Calculated properties

r2SCAN gives CsAsO3 in Cmce, orthorhombic a V/N of 22.7 Å3/atom.